Calculated properties

(2×1) phase of H-covered Ge(001), neutral Al atom on Ge's site, 1.28 nm² cell by RPBE//r²SCAN+rVV10 (remark: r2SCAN+rVV10 missed its lab check) -> ΔE(9→top), negative when favorable 0.03 eV, energy of the atom in the second layer relative to the ninth layer 0.08 eV, E_seg, 9th → 3rd layer, between dimer rows (negative if favorable) -0.17 eV, E_seg, 9th → 3rd layer, under a dimer row (negative if favorable) 0.28 eV, segregation energy from layer 9 to layer 4 (between dimer rows), negative if favorable -0.05 eV, segregation energy from the ninth to the fourth atomic layer (under a dimer row), negative if favourable 0.17 eV
biaxially strained (+1.5%) clean Si(001)-(2×1), neutral Te atom on Si's site, 2.44 nm² cell by r²SCAN+rVV10 (remark: this method missed its lab check; includes a rearrangement of the surface; may include the trapping of the dopant's carrier) -> ΔE(9→top), negative when favorable -3.23 eV, segregation energy from the ninth to the fourth atomic layer (under a dimer row), negative if favourable -1.71 eV
biaxially strained (−1.5%) clean Si(001)-(2×1), neutral Pb atom on Si's site, 2.29 nm² cell by RPBE//r²SCAN+rVV10 (remark: r2SCAN+rVV10 missed its lab check) -> ΔE(9→top), negative when favorable -2.02 eV, energy of the atom in the second layer relative to the ninth layer -0.69 eV, E_seg, 9th → 3rd layer, between dimer rows (negative if favorable) -0.44 eV, E_seg, 9th → 3rd layer, under a dimer row (negative if favorable) -0.31 eV, segregation energy from layer 9 to layer 4 (between dimer rows), negative if favorable -0.32 eV, segregation energy from the ninth to the fourth atomic layer (under a dimer row), negative if favourable 0.01 eV